Computed values

| crystal | space group | system | functional | remark | result |
|---|---|---|---|---|---|
| ScSbSeSTe | - | 2D slab, +2% equibiaxial in-plane strain | PBE | - | hole eff. mass (directional harmonic avg.) 0.615 m_0; E_strained − E_unstrained 6.269 meV/atom; mean in-plane 2D stress (positive = tensile) 1.775 N/m |
| ordered HfS₀.₂₅Se₁.₇₅ | Cm, #8 | +2.4% (100) biaxial strain, out-of-plane dimension fixed | rev-vdW-DF2 | - | hole eff. mass (directional harmonic avg.) 0.473 m_0 |
| B₃AsSb₂ | I4̄m2, #119 | - | PBEsol | - | hole eff. mass (directional harmonic avg.) 0.213 m_0 |
| Cd₆Hg₂MgZnTe₁₀ | Pm, #6 | under biaxial strain of -2% in the (001) plane | PBE | doubtful: the gap is so narrow that the bands may be inverted | hole eff. mass (directional harmonic avg.) 0.097 m_0 |
| Li₃SbTe₃S | R3m, #160 | - | PBEsol+SOC | doubtful: the gap is so narrow that the bands may be inverted | hole eff. mass (directional harmonic avg.) 1.589 m_0 |
| monoclinic hafnium(IV) oxide | P2₁/c, #14 | uniaxially strained by +1% along [010] | PBE | doubtful | hole eff. mass (directional harmonic avg.) 2.472 m_0 |
| SrSnO₃ (strontium tin oxide) | P6₃mc, #186 | - | PBE | - | hole eff. mass (directional harmonic avg.) 2.241 m_0 |
| InLuO3 | R32 | - | PBEsol | doubtful | hole eff. mass (directional harmonic avg.) 1.733 m_0 |